near-interface O interstitial at HfO2 on GaN(0001), 5.4 Å into the GaN from interface 2, the N face, (000-1), of GaN against HfO2, bonded to 4 Ga at charge +2, bonded to 2 Ga + 1 N at charge 0, Fermi level at the VBM of GaN, against O2 molecules | HSE06 hybrid DFT (remark: one site in one model; not checked against measurements) | E^f (q = 0) 1.73 eV
Ni(CH3CH(CH2)CH3)(tmeda)Cl adsorbed on Al-terminated NiAl(100), tmeda: tetramethylethylenediamine | rev-vdW-DF2 (remark: this method missed its lab check; some starts fell apart, so it may be short-lived) | formation energy referenced to solid Ni and gas-phase CH4, NH3, HCl and H2 6.33 eV
CH2OH on Ru(0001) with 11.8 preadsorbed F atoms per nm², 1.02 nm² cell | r2SCAN+rVV10//rev-vdW-DF2 (remark: the same calculation in rev-vdW-DF2 missed its lab check on clean surfaces; the layer rearranges into a higher form than its reference, and a lower one may exist) | E_form (ref. CH4(g), H2O(g), H2(g)) 1.21 eV | coverage-induced change in adsorption energy from the clean surface (positive if weaker) 0.47 eV
C2H5 adsorbed on Ir(111) precovered with 1.9 hfac per nm², 1.61 nm² cell, hfac: hexafluoroacetylacetonate | rev-vdW-DF2 (remark: this method missed its lab check on clean surfaces) | formation energy w.r.t. CH4(g) + H2(g) 0.81 eV
F_i point defect near the interface of a-Al2O3 on a-InGaZnO4, 0.2 Å into the amorphous Al2O3 from interface 1, bonded to 2 Al at charge +1, bonded to 3 Al at charge -1, Fermi level at the VBM of amorphous InGaZnO4, against F2 molecules | HISS (remark: one site in one model; includes a wider rearrangement of the stack; not checked against measurements) | E^f (q = 0) -0.71 eV
Mo((CH3)3CN)2(N(CH3)2) adsorbed on Si-terminated Mo5Si3(110) | rev-vdW-DF2 (remark: this method missed its lab check) | formation energy ΔEf with respect to solid molybdenum and gaseous CH4, NH3 and H2 6.30 eV
surface-bound CH3CHC on aluminum-terminated Ni2Al3(10-11) | r2SCAN+rVV10//rev-vdW-DF2 (remark: the same calculation in rev-vdW-DF2 missed its lab check) | formation energy w.r.t. CH4(g) + H2(g) 2.44 eV
C interstitial near the SiO2/4H-SiC(1-100) interface, 6.2 Å into the 4H-SiC from interface 2, bonded to 1 C + 2 Si at charge +2, bonded to 4 Si at charge -2, Fermi level at the VBM of 4H-SiC, against graphite | HSE06 hybrid DFT (remark: one site in one model; the defect moves or rebonds away from this site; not checked against measurements) | E^f (q = -2) 11.69 eV
Ga vacancy near the interface of SiO2 on the polar faces of Al0.25Ga0.75N, 5.8 Å into the Al0.25Ga0.75N from interface 1, the metal face, (0001), of Al0.25Ga0.75N against SiO2, at a site bonded to 4 N, Fermi level at the VBM of Al0.25Ga0.75N, against α-Ga | HISS (remark: one site in one model; the defect moves or rebonds away from this site; not converged with the cell's size; an unsure charge correction; a hybrid's energy for a metal is a doubtful reference; not checked against measurements) | E^f (q = +4) 3.50 eV
CH3CH2CH2CH on the Al/Cu-terminated η2-CuAl(001) surface, with a the longest and b the shortest cell axis | RPBE//rev-vdW-DF2 (remark: the same calculation in rev-vdW-DF2 missed its lab check) | formation energy w.r.t. CH4(g) + H2(g) 3.55 eV
NH2 adsorbed on Sc/Si-terminated ScSi(010) (axes c < a < b) | optB88-vdW//rev-vdW-DF2 (remark: the same calculation in rev-vdW-DF2 missed its lab check) | formation energy w.r.t. NH3(g) + H2(g) -1.48 eV
P on In's site near the interface of Al2O3 on In-terminated InP(001), 0.4 Å into the InP from interface 1, the upper cation-terminated (001) face of InP against Al2O3, at a site bonded to 3 O + 2 P, Fermi level at the VBM of InP, against black P and tetragonal In | HSE06 hybrid DFT (remark: one site in one model; a hybrid's energy for a metal is a doubtful reference; not checked against measurements) | E^f (q = +1) 1.30 eV | E^f (q = -1) 3.86 eV | E^f (q = -2) 5.37 eV